Relaxed structures from a DFT study of the reaction Ni(CO)4 → Ni(CO)3* + CO* (dissociative adsorption) on bare Ta(110)

They can include metastable forms and reference structures, such as a clean host or a free molecule. Learned potentials proposed many of the starting structures, and made any amorphous part.

A slab (C4NiO4Ta64), relaxed in r2SCAN+rVV10 with the first 32 atoms held:
73
Lattice="11.4097 0 0 -3.8032 10.7572 0 0 0 27.5" pbc="T T F"
Ta 0.951 1.345 6
Ta 3.803 1.345 6
Ta 6.656 1.345 6
Ta 9.508 1.345 6
Ta 0 4.034 6
Ta 2.852 4.034 6
Ta 5.705 4.034 6
Ta 8.557 4.034 6
Ta -0.951 6.723 6
Ta 1.902 6.723 6
Ta 4.754 6.723 6
Ta 7.606 6.723 6
Ta -1.902 9.412 6
Ta 0.951 9.412 6
Ta 3.803 9.412 6
Ta 6.656 9.412 6
Ta 0 0 8.329
Ta 2.852 0 8.329
Ta 5.705 0 8.329
Ta 8.557 0 8.329
Ta -0.951 2.689 8.329
Ta 1.902 2.689 8.329
Ta 4.754 2.689 8.329
Ta 7.606 2.689 8.329
Ta -1.902 5.379 8.329
Ta 0.951 5.379 8.329
Ta 3.803 5.379 8.329
Ta 6.656 5.379 8.329
Ta -2.852 8.068 8.329
Ta 0 8.068 8.329
Ta 2.852 8.068 8.329
Ta 5.705 8.068 8.329
Ta 6.675 1.329 10.622
Ta 9.52 1.333 10.635
Ta -0.012 4.041 10.641
Ta 2.843 4.027 10.643
Ta 5.722 4.028 10.636
Ta 8.563 4.021 10.626
Ta -0.981 6.722 10.613
Ta 4.757 6.727 10.643
Ta 0.954 9.425 10.616
Ta 0.962 1.375 10.681
Ta 3.803 1.353 10.661
Ta 1.882 6.731 10.678
Ta 7.587 6.735 10.653
Ta -1.923 9.444 10.664
Ta 3.796 9.384 10.686
Ta 6.648 9.42 10.662
Ta 2.769 0.112 12.931
Ta 11.359 0.08 12.914
Ta 4.871 2.62 12.87
Ta 7.648 2.646 12.858
Ta -0.922 2.724 12.869
Ta 3.97 5.253 12.87
Ta 6.699 5.336 12.901
Ta 9.441 5.401 12.93
Ta 5.723 8.038 12.895
Ta -0.059 8.127 12.884
Ta 8.433 8.169 12.904
Ta 1.919 10.732 12.923
Ta 4.766 10.705 12.89
Ta 1.949 2.747 12.978
Ta 0.85 5.396 13.037
Ta 2.859 7.931 13.127
O 2.522 4.674 14.347
C 2.556 6.091 14.307
C -0.477 6.455 14.269
O -1.661 7.144 14.299
C 1.42 8.981 14.266
O 0.386 9.9 14.289
Ni 1.162 7.179 15.069
C 0.855 7.311 16.799
O 0.647 7.401 17.918

A slab (C4NiO4Ta64), relaxed in r2SCAN+rVV10 with the first 32 atoms held:
73
Lattice="11.4097 0 0 -3.8032 10.7572 0 0 0 27.5" pbc="T T F"
Ta 0.951 1.345 6
Ta 3.803 1.345 6
Ta 6.656 1.345 6
Ta 9.508 1.345 6
Ta 0 4.034 6
Ta 2.852 4.034 6
Ta 5.705 4.034 6
Ta 8.557 4.034 6
Ta -0.951 6.723 6
Ta 1.902 6.723 6
Ta 4.754 6.723 6
Ta 7.606 6.723 6
Ta -1.902 9.412 6
Ta 0.951 9.412 6
Ta 3.803 9.412 6
Ta 6.656 9.412 6
Ta 0 0 8.329
Ta 2.852 0 8.329
Ta 5.705 0 8.329
Ta 8.557 0 8.329
Ta -0.951 2.689 8.329
Ta 1.902 2.689 8.329
Ta 4.754 2.689 8.329
Ta 7.606 2.689 8.329
Ta -1.902 5.379 8.329
Ta 0.951 5.379 8.329
Ta 3.803 5.379 8.329
Ta 6.656 5.379 8.329
Ta -2.852 8.068 8.329
Ta 0 8.068 8.329
Ta 2.852 8.068 8.329
Ta 5.705 8.068 8.329
Ta 0.984 1.341 10.635
Ta 9.546 1.374 10.606
Ta 0.014 4.02 10.612
Ta 8.553 4.035 10.635
Ta 1.858 6.679 10.575
Ta 7.595 6.742 10.649
Ta 6.643 9.435 10.645
Ta 3.802 9.453 10.582
Ta 3.814 1.337 10.668
Ta 6.655 1.348 10.691
Ta 2.889 4.029 10.698
Ta 5.711 4.03 10.659
Ta -0.979 6.727 10.65
Ta 4.726 6.739 10.683
Ta -1.928 9.399 10.683
Ta 0.921 9.416 10.658
Ta 2.684 8.031 12.761
Ta 2.81 0.012 12.931
Ta 8.599 0.146 12.919
Ta 4.807 2.638 12.878
Ta -0.861 2.691 12.876
Ta 1.971 2.682 12.906
Ta 7.671 2.717 12.912
Ta -1.85 5.321 12.855
Ta 0.937 5.325 12.925
Ta 6.782 5.309 12.902
Ta -0.166 8.108 12.926
Ta 7.601 10.755 12.873
Ta 8.458 8.041 12.983
Ta 5.569 8.251 13.005
Ta 1.906 10.718 13.054
Ta 3.897 5.423 13.165
C 3.736 9.259 14.123
C 2.413 6.423 14.259
C 5.469 6.455 14.275
O 6.801 6.915 14.333
O 1.186 7.04 14.277
O 3.47 10.517 14.586
Ni 3.978 7.471 14.973
C 4.024 7.844 16.701
O 4.063 8.121 17.806

A slab (C4NiO4Ta64), relaxed in r2SCAN+rVV10 with the first 32 atoms held:
73
Lattice="11.4097 0 0 -3.8032 10.7572 0 0 0 27.5" pbc="T T F"
Ta 0.951 1.345 6
Ta 3.803 1.345 6
Ta 6.656 1.345 6
Ta 9.508 1.345 6
Ta 0 4.034 6
Ta 2.852 4.034 6
Ta 5.705 4.034 6
Ta 8.557 4.034 6
Ta -0.951 6.723 6
Ta 1.902 6.723 6
Ta 4.754 6.723 6
Ta 7.606 6.723 6
Ta -1.902 9.412 6
Ta 0.951 9.412 6
Ta 3.803 9.412 6
Ta 6.656 9.412 6
Ta 0 0 8.329
Ta 2.852 0 8.329
Ta 5.705 0 8.329
Ta 8.557 0 8.329
Ta -0.951 2.689 8.329
Ta 1.902 2.689 8.329
Ta 4.754 2.689 8.329
Ta 7.606 2.689 8.329
Ta -1.902 5.379 8.329
Ta 0.951 5.379 8.329
Ta 3.803 5.379 8.329
Ta 6.656 5.379 8.329
Ta -2.852 8.068 8.329
Ta 0 8.068 8.329
Ta 2.852 8.068 8.329
Ta 5.705 8.068 8.329
Ta 6.664 1.36 10.611
Ta 0.004 4.031 10.638
Ta 5.687 4.037 10.64
Ta 8.563 4.035 10.631
Ta -0.951 6.718 10.629
Ta 7.613 6.719 10.637
Ta -1.909 9.427 10.641
Ta 0.938 9.399 10.612
Ta 0.938 1.349 10.651
Ta 9.507 1.335 10.659
Ta 3.781 1.36 10.66
Ta 2.844 4.044 10.65
Ta 1.91 6.727 10.659
Ta 4.752 6.72 10.678
Ta 3.801 9.414 10.689
Ta 6.659 9.414 10.679
Ta 6.69 5.331 12.847
Ta -2.801 8.049 12.846
Ta 0.027 0.006 12.88
Ta 5.662 0.029 12.868
Ta 2.744 0.071 12.913
Ta 1.818 2.748 12.908
Ta 7.609 2.687 12.927
Ta 10.445 2.665 12.892
Ta 4.651 2.766 12.913
Ta -1.859 5.35 12.868
Ta 0.969 5.398 12.892
Ta 3.806 5.351 12.88
Ta 0.001 8.062 12.928
Ta 5.862 7.95 13.105
Ta 2.866 8.056 13.07
Ta 4.768 10.746 13.067
C 7.1 0.934 14.268
O 6.057 1.837 14.28
C 1.483 9.128 14.269
O 0.284 9.813 14.274
C 4.533 8.894 14.478
O 5.486 8.221 15.08
Ni 3.082 9.919 15.073
C 2.815 10.126 16.81
O 2.65 10.262 17.931

A slab (C4NiO4Ta64), relaxed in r2SCAN+rVV10 with the first 32 atoms held:
73
Lattice="11.4097 0 0 -3.8032 10.7572 0 0 0 27.5" pbc="T T F"
Ta 0.951 1.345 6
Ta 3.803 1.345 6
Ta 6.656 1.345 6
Ta 9.508 1.345 6
Ta 0 4.034 6
Ta 2.852 4.034 6
Ta 5.705 4.034 6
Ta 8.557 4.034 6
Ta -0.951 6.723 6
Ta 1.902 6.723 6
Ta 4.754 6.723 6
Ta 7.606 6.723 6
Ta -1.902 9.412 6
Ta 0.951 9.412 6
Ta 3.803 9.412 6
Ta 6.656 9.412 6
Ta 0 0 8.329
Ta 2.852 0 8.329
Ta 5.705 0 8.329
Ta 8.557 0 8.329
Ta -0.951 2.689 8.329
Ta 1.902 2.689 8.329
Ta 4.754 2.689 8.329
Ta 7.606 2.689 8.329
Ta -1.902 5.379 8.329
Ta 0.951 5.379 8.329
Ta 3.803 5.379 8.329
Ta 6.656 5.379 8.329
Ta -2.852 8.068 8.329
Ta 0 8.068 8.329
Ta 2.852 8.068 8.329
Ta 5.705 8.068 8.329
Ta 0.893 1.263 10.558
Ta 6.609 1.38 10.645
Ta 9.466 1.364 10.605
Ta -0.907 6.691 10.637
Ta 7.654 6.721 10.646
Ta 4.809 6.792 10.614
Ta -1.888 9.363 10.613
Ta 6.681 9.428 10.603
Ta 3.835 9.491 10.581
Ta 3.758 1.313 10.681
Ta -0.012 3.998 10.709
Ta 8.544 4.043 10.672
Ta 5.682 4.061 10.682
Ta 1.951 6.724 10.686
Ta 0.969 9.426 10.652
Ta 2.791 4.004 10.775
Ta 8.565 0.119 12.897
Ta 4.63 2.729 12.881
Ta 7.53 2.674 12.922
Ta 10.236 2.697 12.918
Ta -1.862 5.438 12.897
Ta 6.739 5.376 12.942
Ta -2.784 8.056 12.895
Ta 3.022 8.312 12.886
Ta 7.563 10.681 12.908
Ta 5.688 0.07 12.995
Ta 1.607 2.247 12.956
Ta 1.039 5.333 13.04
Ta 3.933 5.612 12.953
Ta 0.045 7.996 12.965
Ta 5.834 8.153 12.96
Ta -0.971 10.565 12.959
C 2.857 3.918 13.442
O 1.7 3.787 14.312
C 4.199 7.269 14.293
C 1.564 8.93 14.255
O 5.37 6.498 14.369
O 0.471 9.746 14.409
Ni 2.237 7.138 14.86
C 1.609 6.196 16.202
O 1.175 5.564 17.05

A slab (C4NiO4Ta64), relaxed in r2SCAN+rVV10 with the first 32 atoms held:
73
Lattice="11.4097 0 0 -3.8032 10.7572 0 0 0 27.5" pbc="T T F"
Ta 0.951 1.345 6
Ta 3.803 1.345 6
Ta 6.656 1.345 6
Ta 9.508 1.345 6
Ta 0 4.034 6
Ta 2.852 4.034 6
Ta 5.705 4.034 6
Ta 8.557 4.034 6
Ta -0.951 6.723 6
Ta 1.902 6.723 6
Ta 4.754 6.723 6
Ta 7.606 6.723 6
Ta -1.902 9.412 6
Ta 0.951 9.412 6
Ta 3.803 9.412 6
Ta 6.656 9.412 6
Ta 0 0 8.329
Ta 2.852 0 8.329
Ta 5.705 0 8.329
Ta 8.557 0 8.329
Ta -0.951 2.689 8.329
Ta 1.902 2.689 8.329
Ta 4.754 2.689 8.329
Ta 7.606 2.689 8.329
Ta -1.902 5.379 8.329
Ta 0.951 5.379 8.329
Ta 3.803 5.379 8.329
Ta 6.656 5.379 8.329
Ta -2.852 8.068 8.329
Ta 0 8.068 8.329
Ta 2.852 8.068 8.329
Ta 5.705 8.068 8.329
Ta -0.995 6.67 10.543
Ta 6.691 1.372 10.602
Ta 9.535 1.361 10.635
Ta 2.857 4.028 10.639
Ta 5.706 4.036 10.636
Ta 8.544 4.039 10.644
Ta -1.897 9.404 10.64
Ta 0.966 9.438 10.612
Ta 6.65 9.433 10.611
Ta 0.972 1.328 10.658
Ta 3.827 1.335 10.68
Ta 0.012 4.008 10.664
Ta 1.883 6.726 10.722
Ta 4.743 6.733 10.657
Ta 7.588 6.733 10.657
Ta 3.793 9.417 10.702
Ta -0.206 7.911 12.841
Ta 11.391 0.006 12.904
Ta 5.811 0.129 12.926
Ta 8.602 0.067 12.892
Ta 1.982 2.614 12.875
Ta -0.901 2.651 12.916
Ta 4.824 2.731 12.876
Ta 7.638 2.711 12.878
Ta 6.646 5.378 12.931
Ta 9.451 5.399 12.925
Ta 5.711 8.124 12.921
Ta 8.482 8.114 12.885
Ta 1.051 5.224 12.959
Ta 3.828 5.34 12.953
Ta -0.896 10.66 13.042
Ta 2.777 8.14 13.172
C 0.878 9.28 14.062
C 4.196 7.148 14.176
C -0.346 6.392 14.286
O 5.304 6.408 14.37
O -0.537 5.068 14.525
O 0.625 10.549 14.552
Ni 0.978 7.55 15.027
C 1.784 7.154 16.55
O 2.348 6.868 17.502

A slab (C4NiO4Ta64), relaxed in r2SCAN+rVV10 with the first 32 atoms held:
73
Lattice="11.4097 0 0 -3.8032 10.7572 0 0 0 27.5" pbc="T T F"
Ta 0.951 1.345 6
Ta 3.803 1.345 6
Ta 6.656 1.345 6
Ta 9.508 1.345 6
Ta 0 4.034 6
Ta 2.852 4.034 6
Ta 5.705 4.034 6
Ta 8.557 4.034 6
Ta -0.951 6.723 6
Ta 1.902 6.723 6
Ta 4.754 6.723 6
Ta 7.606 6.723 6
Ta -1.902 9.412 6
Ta 0.951 9.412 6
Ta 3.803 9.412 6
Ta 6.656 9.412 6
Ta 0 0 8.329
Ta 2.852 0 8.329
Ta 5.705 0 8.329
Ta 8.557 0 8.329
Ta -0.951 2.689 8.329
Ta 1.902 2.689 8.329
Ta 4.754 2.689 8.329
Ta 7.606 2.689 8.329
Ta -1.902 5.379 8.329
Ta 0.951 5.379 8.329
Ta 3.803 5.379 8.329
Ta 6.656 5.379 8.329
Ta -2.852 8.068 8.329
Ta 0 8.068 8.329
Ta 2.852 8.068 8.329
Ta 5.705 8.068 8.329
Ta 0.961 1.334 10.63
Ta 9.506 1.34 10.596
Ta -0.029 3.992 10.601
Ta 8.548 4.039 10.631
Ta 1.909 6.737 10.64
Ta 4.766 6.727 10.635
Ta -1.897 9.419 10.65
Ta 0.961 9.424 10.641
Ta 3.813 1.342 10.684
Ta 6.652 1.348 10.68
Ta 2.855 4.019 10.651
Ta 5.716 4.04 10.652
Ta -0.967 6.719 10.65
Ta 7.601 6.733 10.673
Ta 3.813 9.41 10.65
Ta 6.671 9.405 10.68
Ta 0.066 0.02 12.893
Ta 2.815 0.014 12.904
Ta 8.604 0.049 12.913
Ta 10.407 2.614 12.861
Ta 7.6 2.739 12.882
Ta 0.852 5.244 12.861
Ta 3.858 5.396 12.945
Ta 6.677 5.375 12.904
Ta 5.714 8.028 12.94
Ta -2.856 8.097 12.942
Ta -0.003 8.12 12.93
Ta 5.674 0.02 13.02
Ta 1.911 2.659 12.961
Ta 4.771 2.731 12.952
Ta 9.477 5.387 12.968
Ta 2.834 8.044 13.034
C 2.276 4.553 14.215
C -0.265 6.364 14.235
C 3.265 9.869 14.169
O 4.373 9.098 14.339
O 3.348 3.709 14.373
O -1.426 7.098 14.355
Ni 1.686 6.425 14.808
C 2.335 7.32 16.171
O 2.783 7.911 17.041
